## calcium platinum arsenide Ca$_{3}$PtAs$_{2}$ (space group Pnma, #62)
r²SCAN results
G-modulus: 32 GPa
Young's modulus E: 80 GPa

## lanthanum fluoride LaF$_{3}$ (space group Pm$\bar{3}$n, #223)
r²SCAN results
E$_{f}$: -4.39 eV/atom
experiment: LaF3 (P-3c1): formation enthalpy -421 kcal/mol (298 K)

## magnesium manganese molybdenum oxide MgMn$_{2}$MoO$_{6}$ (space group P$\bar{1}$, #2)
r2SCAN+U results
largest atomic magnetic moment: 4.08 μ_B
spontaneous magnetization: 0.00 T
min(E$_{non}$-FM) − E$_{FM}$: -7 meV per magnetic atom

## palladium tin ruthenium telluride Pd$_{2}$SnRuTe$_{6}$ (space group Pnma, #62)
r2SCAN+rVV10 results
E$_{f}$: -0.33 eV/atom